Compound, Symmetry, Functional, Result
Pt6AlGe, P4/mmm, r2SCAN, absolute value of the nuclear quadrupole coupling constant of germanium 4.14 MHz; highest ν_NQR(Ge) 0.689 MHz
NaSn2MoF8, P-1, r²SCAN+U, effective mass of holes at an angle of 8° to [1−10] 1.7 m0; hole effective mass mh* at 13° from [001] 5.7 m0; effective mass of holes at an angle of 23° to [110] 20 m0